Simulation summary

BiTaC₂ [P6₃mc, #186] by r2SCAN+D3(BJ) -> hole effective mass (harmonic mean over directions) 0.472 m₀